Q: What does r²SCAN+rVV10 give for a neutral Al-on-Ir antisite defect in Al$_{3}$IrHf$_{2}$ (space group P6$_{3}$/mmc) (36 atoms per supercell)?
A: The density of states within about 0.4 eV of the Fermi level is 0.685 states/eV per atom.

Q: What does MS-B86bl give for Ni substituting for Au in HfAuAg (space group P4/nmm) (1 in 8)?
A: The density of states within about 0.4 eV of the Fermi level is 0.424 states/eV per atom.

Q: What does HSE06 give for a neutral N vacancy in SnSc$_{4}$N$_{2}$S (space group P$\bar{6}$m2) (32 atoms per supercell)?
A: The density of states within about 0.4 eV of the Fermi level is 0.341 states/eV per atom.

Q: What does PBEsol give for a neutral Ce vacancy in Rh$_{3}$CeB$_{2}$ (space group P6/mmm) (36 atoms per supercell)?
A: The density of states within about 0.4 eV of the Fermi level is 1.141 states/eV per atom, the spin polarisation near the Fermi level is 27.31 %, the net spin moment of the cell is 1.896 μB and the largest spin moment on one atom is 0.448 μB.

Q: What does MVS give for Fe$_{8}$TaZrHf$_{2}$ (space group P3m1)?
A: The density of states within about 0.4 eV of the Fermi level is 0.555 states/eV per atom, the spin polarisation near the Fermi level is 17.20 % and the largest spin moment on one atom is 2.661 μB.

Q: What does HSE06 give for Ni$_{2}$MgP$_{2}$ (space group I4/mmm)?
A: The density of states within about 0.4 eV of the Fermi level is 0.301 states/eV per atom.

Task: estimate the BEEF-vdW result for Heusler AlRu$_{2}$Nb.
Answer: density of states within about 0.4 eV of the Fermi level 0.119 states/eV per atom

Task: estimate the HSE06 result for a neutral Al-on-Hf antisite defect in Al$_{3}$GaHf$_{2}$ (space group R$\bar{3}$m) (24 atoms per supercell).
Answer: density of states within about 0.4 eV of the Fermi level 0.298 states/eV per atom

Task: estimate the r²SCAN result for Pd on the Rh site in CuPtRhNb (space group I$\bar{4}$m2) (1 out of 8).
Answer: density of states within about 0.4 eV of the Fermi level 0.399 states/eV per atom

Task: estimate the PBEsol result for PbBi$_{7}$Ru$_{4}$ (space group Cm).
Answer: density of states within about 0.4 eV of the Fermi level 0.588 states/eV per atom, shear modulus (Hill average) 47.95 GPa, Young's modulus (Hill average) 124.3 GPa, highest zone-centre vibration of the computed cell 209.9 cm⁻¹, Poisson's ratio (Hill average) 0.297 and longitudinal speed of sound in a polycrystal 3.691 km/s

Q: What does LDA give for Na on the Nb site in RhNb (space group P4/mmm) (1 out of 16)?
A: The density of states within about 0.4 eV of the Fermi level is 0.876 states/eV per atom.

Q: What does PBEsol give for Ti on the Mn site in L21 AlCo$_{2}$Mn (1 out of 8)?
A: The density of states within about 0.4 eV of the Fermi level is 0.591 states/eV per atom, the spin polarisation near the Fermi level is 72.10 %, the net spin moment of the cell is 29.03 μB and the largest spin moment on one atom is 2.667 μB.

Task: estimate the PBEsol result for Pb on the Sn site in SnVO$_{2}$ (space group R$\bar{3}$m) (14.3% Pb-doped).
Answer: density of states within about 0.4 eV of the Fermi level 0.677 states/eV per atom, spin polarisation near the Fermi level 80.11 %, net spin moment of the cell 12.71 μB and largest spin moment on one atom 1.512 μB

Q: What does PBEsol give for Sr on the La site (14-fold site) in Sn$_{2}$RhLa (space group C2/m) (1 out of 8)?
A: The density of states within about 0.4 eV of the Fermi level is 0.508 states/eV per atom.

Task: estimate the r²SCAN result for O on the N site in In$_{2}$Zr$_{6}$N (space group Fm$\bar{3}$m) (1 out of 4).
Answer: density of states within about 0.4 eV of the Fermi level 0.899 states/eV per atom

Task: estimate the r²SCAN result for Hg on the Cu site in Cu$_{3}$Fe$_{4}$LuO$_{12}$ (space group Im$\bar{3}$) (1 out of 6) (remark: doubtful).
Answer: density of states within about 0.4 eV of the Fermi level 0.227 states/eV per atom, spin polarisation near the Fermi level 27.29 %, net spin moment of the cell 28.9 μB and largest spin moment on one atom 3.480 μB

Q: What does r²SCAN give for W on the Mo site in MoZrSi (space group Pnma) (25% W-doped)?
A: The density of states within about 0.4 eV of the Fermi level is 0.422 states/eV per atom.

Task: estimate the BEEF-vdW result for In$_{3}$Pd$_{2}$ (space group P$\bar{3}$m1).
Answer: density of states within about 0.4 eV of the Fermi level 0.282 states/eV per atom

Task: estimate the HSE06 result for Zr$_{5}$Te$_{4}$ (space group I4/m).
Answer: density of states within about 0.4 eV of the Fermi level 0.530 states/eV per atom

Task: estimate the GAM result for NiPt$_{3}$AgFe$_{5}$ (space group Pmm2).
Answer: density of states within about 0.4 eV of the Fermi level 0.719 states/eV per atom, spin polarisation near the Fermi level -62.29 % and largest spin moment on one atom 3.068 μB

Task: estimate the PBEsol result for Bi on the Si site in Fe$_{2}$Mn$_{3}$Si$_{3}$ (space group P6$_{3}$/mcm) (8.33% Bi-doped).
Answer: density of states within about 0.4 eV of the Fermi level 0.955 states/eV per atom, spin polarisation near the Fermi level -11.42 %, net spin moment of the cell 36.46 μB and largest spin moment on one atom 2.819 μB

Task: estimate the HSE06 result for a neutral Rh vacancy (site 3 of 3) in La2IrRh3Ga4 (space group P-4m2) (30-atom cell).
Answer: density of states within about 0.4 eV of the Fermi level 0.451 states/eV per atom

Task: estimate the LDA result for P on the As site (next to 3 Hf and 3 Y) in Hf$_{3}$Y$_{5}$As$_{8}$ (space group R$\bar{3}$m) (1 out of 16).
Answer: density of states within about 0.4 eV of the Fermi level 0.320 states/eV per atom

Task: estimate the PBEsol result for a neutral Ga-on-As antisite in Ga4NP2As (space group P3m1) (32-atom cell).
Answer: density of states within about 0.4 eV of the Fermi level 0.071 states/eV per atom

Task: estimate the r²SCAN result for Cl on the S site in NiAs-type NbS (space group P6$_{3}$/mmc) (1 out of 18).
Answer: density of states within about 0.4 eV of the Fermi level 0.614 states/eV per atom

Task: estimate the r²SCAN+SOC result for Pt on the Cu site in SnCuTi$_{2}$ (space group P4/mmm) (1 out of 8).
Answer: density of states within about 0.4 eV of the Fermi level 0.954 states/eV per atom

Task: estimate the HSE06 result for a neutral Mo vacancy in AlPd$_{6}$Mo (space group P4/mmm) (32 atoms per supercell).
Answer: density of states within about 0.4 eV of the Fermi level 0.299 states/eV per atom, spin polarisation near the Fermi level 4.46 %, net spin moment of the cell 0.515 μB and largest spin moment on one atom 0.311 μB

Task: estimate the HSE12s result for a neutral Ga-on-Pd antisite defect (next to 2 Ga, 2 Ge and 8 Pd) in Ga$_{2}$Pd$_{8}$Ge (space group Immm) (33 atoms per supercell).
Answer: density of states within about 0.4 eV of the Fermi level 0.257 states/eV per atom

Task: estimate the r²SCAN+SOC result for a neutral Nb-on-Ti antisite defect (site 2 of 2) in Nb$_{2}$HfTi$_{2}$C$_{5}$ (space group R3m) (40 atoms per supercell).
Answer: density of states within about 0.4 eV of the Fermi level 0.266 states/eV per atom

Q: What does LDA give for CoAgTe$_{2}$ (space group R$\bar{3}$m)?
A: The density of states within about 0.4 eV of the Fermi level is 0.521 states/eV per atom.

Task: estimate the r²SCAN+rVV10 result for Ni on the Fe site in Pd$_{7}$Fe (space group Fm$\bar{3}$m) (1 out of 4).
Answer: density of states within about 0.4 eV of the Fermi level 1.051 states/eV per atom, spin polarisation near the Fermi level -49.15 %, net spin moment of the cell 22.27 μB and largest spin moment on one atom 3.636 μB

Task: estimate the PBEsol result for NiBa$_{2}$SbO$_{6}$ (space group I4/mmm) (remark: doubtful: the average over energy may be far from the value at the Fermi level itself, and can even change the other way).
Answer: density of states within about 0.4 eV of the Fermi level 0.398 states/eV per atom